First-principles data

- Nb5Co2 [I4/mmm]: DFT (r2SCAN) N(E) within ~0.2 eV of EF 1.161 states/eV per atom, G_Hill 32.80 GPa, Hill-averaged Young's modulus 93.02 GPa, elastic tensor component C11 254.1 GPa, elastic tensor component C12 163.2 GPa, elastic tensor component C13 148.5 GPa
- Ti₂Fe₂Ir₂SnAl [#115], -2% uniaxial strain along [110]: HISS calculated bandgap 0.00 eV
- RuSe2 [P-3m1]: rev-vdW-DF2 bulk modulus K 64 GPa
- MoFeIr₂ [#123], -1.2% uniaxial strain along [001]: mTASK N(E) within ~0.2 eV of EF 0.575 states/eV per atom, mean Fermi speed 4.628 10⁵ m/s